Si(NHSiH3)3-NH2 (silicon nitride cluster model) + H2O at the first intermediate of H2SO4-assisted Si-N cleavage in aqueous solution, 3 further explicit waters, etchant at 1 mol/L, its parts already together, associative path; at this point: adduct by B3LYP-D4/C-PCM → Si–N distance to the leaving group 1.990 angstrom, new-bond length d(Si–O) 1.942 angstrom, entering group–reaction centre–leaving group bond angle 177 deg